Simulation summary

CuAl3P2Se2 (space group P-4m2) by HSE06 with spin-orbit coupling where it matters, averaged at 300 K, over all directions -> ⟨m_h*⟩ (HSE06) 1.15 m_e
Co5Ga4As2 (space group R-3m, #166) by r2SCAN meta-GGA -> net spin moment 0.00 μ_B/atom